Formula	System	Method	Remark	Transition level above valence band of bixbyite In2O3 (+3/+2) [eV]
W_In + H near the a-Al2O3/bixbyite-In2O3(001) interface	at a depth of 0.9 Å from interface 1 in bixbyite In2O3	TASK	one site in one model; one charge is only metastable; the passivant doesn't stay bonded at the defect; its depth differs with its charge; the same calculation in HSE06 missed its lab check	3.21